Calculated properties

cubic ordered Zn₀.₂₅Cd₀.₇₅O (P4̄3m) was studied in r2SCAN (remark: doubtful: it includes the strain energy of another functional's geometry), where its ΔE_f equals -1.3 eV atom⁻¹.